Task: estimate the r2SCAN+rVV10 result for a 2D sheet of Mn2SbPSe6 (space group R3, no. 146) (2 layers thick) (remark: doubtful).
Answer: workfunction 4.83 eV